Computed values

[PET-OMAD-S (machine-learned potential)] ordered CsPbCl1.5Br1.5 [P-4m2], (001) plane strained biaxially by +3%: volume = 40.1 Å³ per atom